First-principles data

Crystal; Symmetry; Case; Theory; Result
Hf4CN2; C2/c; (001)-oriented surface; the study of adsorption in HSE06 (starting from r²SCAN's structures); CO adsorption energy (HSE06) -3.59 eV
CuGa3As2Te2; P-4m2; -; HSE06 hybrid DFT; net magnetization 0.00 μB/atom
Lu5Si3C; P6_3/mcm; (10-12)-oriented surface; r2SCAN meta-GGA; specific surface energy 1.30 J m⁻²
LiScB2O5; P-1; neutral missing O atom (V(O)), O-rich regime; HSE06 hybrid DFT; defect formation energy 5.86 eV
zinc-blende cadmium sulfide; -; -; r²SCAN+rVV10; net magnetization 0.00 μB/atom
fergusonite lutetium tantalate; C2/c; start: r²SCAN; G₀W₀@r²SCAN; "smallest vertical quasi-particle gap at the G₀W₀ level with an r²SCAN reference 6.49 eV; lowest direct bandgap relative to the fundamental bandgap (one-shot GW from r2SCAN) 0.14 eV"
CsK2Cu3As2; R-3m; (0001)-oriented surface; r2SCAN meta-GGA; "Ead of H using r²SCAN 0.72 eV; Ead of O using r²SCAN 0.55 eV; r2SCAN adsorption energy of H relative to that of O 0.17 eV"
Er4Sb3Se; I4/mmm; -; RPBE; adsorption energy of atomic hydrogen at the GGA-RPBE level 0.46 eV
Mg2Sn2AsP3; C2; (11-1) surface; r²SCAN+rVV10; specific surface energy 0.87 J m⁻²
Gd6WO12; R-3; -; r²SCAN+rVV10, with faces that a learned potential relaxed and DFT didn't; nanoparticle formation energy ΔEf at a size of 5 nm, using slab models relaxed only with a machine-learned interatomic potential -3.443 eV atom⁻¹
Sc2Nb3Ge3; Amm2; -; r2SCAN meta-GGA; "shear modulus G 81 GPa; Young's modulus of elasticity 204 GPa"
Gd3AsS2; P-3m1; -; r2SCAN meta-GGA; enthalpy of formation -2.11 eV atom⁻¹